{"compound": "an O vacancy with added N near the interface of amorphous HfO2 on amorphous In2O3", "system": "2.4 Å into the amorphous In2O3 from interface 1", "method": "r2SCAN", "remark": "one site in one model; shallow levels aren't counted; includes a wider rearrangement of the stack", "stable defect charge at EF − EV = 0, with EV that of a-In2O3 [e]": 4, "thermodynamically stable charge state for EF at the a-In2O3 CBM [e]": 2}